Computed values

According to AM05, BaSrO2 [P-6m2] (+2% uniaxial strain along [11-20], other dimensions held) has an elastic strain energy of 2.933 meV atom⁻¹ and an applied uniaxial stress (σ > 0 for tension) of 2.470 GPa.
According to rev-vdW-DF2, rhombohedral CIn₄Cl₆O [R3m] has a theoretical lowest direct bandgap of 1.752 eV.